Simulation summary

Formula & Symmetry & Functional & Result \\
\hline
Cl4CuIn2 & C2/m, #12 & r²SCAN & calculated E_gap 0.00 eV \\
TiPd5Si4 & P4/mmm & r²SCAN & formation energy from the elements -0.30 eV/atom \\